Calculated properties

| Compound | Case | Functional | Remark | Result |
|---|---|---|---|---|
| amorphous mixed oxide of indium, gallium and zinc in the atomic proportions 5:1:3 | O atom (bonded to 1 In, 1 Ga and 1 Zn at 1.84 to 2.18 Å), defect-free, melt-quenched sample 4 | r2SCAN with semicore states | such values missed their lab check; a learned potential made the glass | oxygen-17 quadrupolar coupling C_Q 5.48 MHz |
| amorphous In-Zn oxide (In:Zn = 1:2) | Zn atom (bonded to 4 O; 3.97 Å from the defect) at an O vacancy holding two H (charge +2; as one H on metal and a hydroxyl; the missing O was bonded to 2 In and 2 Zn; nearest metals Zn at 1.9 Å, In at 2.0 Å, In at 2.3 Å, Zn at 3.0 Å and Zn at 3.5 Å) | LAK on r2SCAN geometries | such values missed their lab check; a learned potential made the glass | C_Q (e²qQ/h) of ⁶⁷Zn 16.3 MHz |
| SiH2Cl* dissociation to SiHCl* + H* at the (111) surface of iridium | - | optB88-vdW//rev-vdW-DF2 | the same calculation in rev-vdW-DF2 missed its lab check; the saddle is mainly another motion than the bond's breaking | activation barrier relative to the adsorbed reactant 0.10 eV |
| clean TiN(100) surface | reaction Ru(EtCp)(dmpd) → Ru(EtCp)* + dmpd* (Ru(EtCp)(dmpd) = (2,4-dimethylpentadienyl)(ethylcyclopentadienyl)ruthenium), in-plane cell area 1.16 nm², pressure of the gas 10 Pa | transition-state theory on rev-vdW-DF2//r2SCAN+rVV10 | this method missed its lab check on sticking probabilities; a higher saddle may lie on the way; crowded by its periodic images; the product can fall back, so it assumes a further step that takes 1 s | log10 of the site-normalized net reaction rate in s⁻¹ at 150 °C, with competing channels neglected -6.3; log10 of the site-normalized net reaction rate in s⁻¹ at 250 °C, with competing channels neglected -6.8; log10 of the site-normalized net reaction rate in s⁻¹ at 350 °C, with competing channels neglected -7.9; log10 of the site-normalized net reaction rate in s⁻¹ at 450 °C, with competing channels neglected -8.6 |